Computed values

β-Ga2O3 (C2/m), Ca_{Ga}-v_{Ga} pair, charge -1, spin 1/2, on the Ga site with 4 O at a mean 1.84 Å and the Ga site with 6 O at a mean 2.00 Å, about C1 symmetry, nucleus: Ga with 4 O at 1.83 to 1.85 Å, 3.96 Å from the atom with the most spin by DFT-HSE06 (remark: the isotropic part lacks core polarization) → gallium-69 contact hyperfine constant 4.48 MHz, dipolar hyperfine coupling T(⁶⁹Ga) (A∥ = A_iso + 2T) 0.96 MHz
wurtzite GaN (P63mc), Mo on Ga's site, charge +1, spin 1, about C3v symmetry, nucleus: Ga with 4 N at 1.93 to 1.99 Å, 3.17 Å from the atom with the most spin, mean of 3 alike by DFT-HSE06 (remark: the isotropic part lacks core polarization) → gallium-69 contact hyperfine constant 49.1 MHz, dipolar hyperfine coupling T(⁶⁹Ga) (A∥ = A_iso + 2T) 2.62 MHz